{"compound": "Ni2Co3In3", "space_group": "P-62m, #189", "method": "PET-OMat-S (machine-learned potential)", "lowest zone-centre optic mode frequency (negative when imaginary) [cm⁻¹]": 62.45}
{"compound": "MnCo3Pt2Ni2", "space_group": "P-4m2", "method": "DFT-PBEsol", "lowest zone-centre optic mode frequency (negative when imaginary) [cm⁻¹]": 99.97}
{"compound": "NiAu5", "space_group": "P2/m, #10", "method": "EAM (force field)", "lowest zone-centre optic mode frequency (negative when imaginary) [cm⁻¹]": 69.45}
{"compound": "ordered InGaSn0.5Ge0.5Se3", "space_group": "Amm2, #38", "method": "PET-OMat-S (machine-learned potential)", "lowest zone-centre optic mode frequency (negative when imaginary) [cm⁻¹]": -78.20}
{"compound": "C5H8NO3PS", "space_group": "P21/c", "system": "at 1.5 GPa", "method": "MACE-MPA-0+D3(BJ) (machine-learned potential)", "remark": "doubtful: it relaxed to a cell whose proportions differ from the given one's by over 8%", "lowest zone-centre optic mode frequency (negative when imaginary) [cm⁻¹]": 31.79}
{"compound": "Ru7Co", "space_group": "R-3m, #166", "method": "DFT-PBEsol", "lowest zone-centre optic mode frequency (negative when imaginary) [cm⁻¹]": -43.02}
{"compound": "Hf6AlGa2N3", "space_group": "C2/m, #12", "method": "DFT-PBEsol", "lowest zone-centre optic mode frequency (negative when imaginary) [cm⁻¹]": 86.91}
{"compound": "ordered CoNiSn0.5Ge0.5", "space_group": "Pmc2_1, #26", "method": "PET-OMat-S (machine-learned potential)", "lowest zone-centre optic mode frequency (negative when imaginary) [cm⁻¹]": 70.67}